Within r2SCAN, Sb substituting for Ge (4-fold site) in Ge3C in C2/m (8.33% Sb) is found to have a lattice parameter a of 7.594 Å, a lattice parameter b of 7.375 Å, a unit cell dimension c of 6.187 Å, a mean separation between the doped site and its nearest neighbour (NN) of 2.208 Å and an atomic volume change ΔΩ/Ω0 of 4.370 %. Neutral antisite Ge on the Si sublattice (site 4 of 13) in monoclinic GeSi13 in Cm (42-atom supercell, Si-rich conditions) was studied in LDA (remark: doubtful: it includes the strain energy of another functional's geometry), where its formation enthalpy equals -0.1 eV. Mn substituting for Cu (next to 2 Ag, 6 Cu and 4 Pt) in PtAgCu2 in Pmm2 (6.25% Mn) was studied in r2SCAN, where its lattice parameter a equals 2.768 Å, its lattice parameter b equals 3.735 Å, its unit cell dimension c equals 5.458 Å, its avg. dopant–NN distance (12 neighbors) equals 2.708 Å and its atomic volume change ΔΩ/Ω0 equals 0.685 %. the (100) tetragonal BaAl4 surface in I4/mmm (film thickness 6.8 Å) was studied in PBEsol, where its average nearest-neighbor distance ⟨dNN⟩ equals 2.850 Å, its distance between the top and bottom atomic planes of the slab equals 4.809 Å and its minimum interatomic distance equals 2.663 Å. Within PBEsol+D3(BJ), a Pb-for-In substitution (next to 1 As and 3 P) in trigonal In2AlPAs2 in P3m1 (1-in-8 replacement) (remark: doubtful: it includes the strain energy of another functional's geometry) is found to have a substitution energy of 1.5 eV. face-centered cubic platinum was studied in LAK (remark: doubtful), where its mean density of states in a window of roughly ±0.4 eV centred on EF equals 1.480 states/eV per atom. Within PBE, trigonal Sn2GeSi in P3m1 (remark: doubtful) is found to have a mean density of states in a window of roughly ±0.4 eV centred on EF of 0.118 states/eV per atom. Within r2SCAN, a Nb-for-vanadium substitution in B1 vanadium carbide (1-in-16 replacement) is found to have a mean density of states in a window of roughly ±0.4 eV centred on EF of 0.524 states/eV per atom. Within r2SCAN, the (110) calcium carbide-I surface in I4/mmm (film thickness 13.5 Å) is found to have an E_vac − E_CBM of 3.4 eV. Neutral antisite Sb on the Zn sublattice in tetragonal zinc tin antimonide (ZnSnSb2) in I-42d (simulation box of 32 atoms) was studied in PBEsol, where its average outward breathing displacement of the defect's nearest neighbours equals 0.308 Å and its maximum atomic displacement in the host lattice equals 0.309 Å. Within r2SCAN, a neutral Cd-on-Te antisite in Cd3ZnS2Te2 in Cmm2 (32-atom cell) is found to have an average outward breathing displacement of the defect's nearest neighbours of -0.157 Å and a maximum atomic displacement in the host lattice of 0.846 Å. Within MACE-MPA-0+D3(BJ) (machine-learned potential), neutral antisite Ti on the Mg sublattice in rhombohedral MgCdTi2O6 in R3 (40-atom supercell, referenced to the pure elements) is found to have a formation enthalpy of -0.2 eV.